amorphous InGaZnO4 of low density (5.24 g/cm³), O atom (bonded to 2 Ga and 1 Zn; to 1 In, 1 Ga and 1 Zn without the defect; 1.89 Å from the defect) at an O vacancy (charge +2; the missing O was bonded to 2 Ga and 1 Zn; nearest metals Ga at 2.2 Å, Zn at 2.3 Å, Ga at 2.6 Å, Zn at 3.0 Å and Ga at 3.3 Å) by HSE06 on r2SCAN geometries (remark: such values missed their lab check; a learned potential made the glass; the structure isn't a minimum in HSE06; includes a lasting rearrangement of the glass) => ¹⁷O quadrupolar coupling constant C_Q 5.49 MHz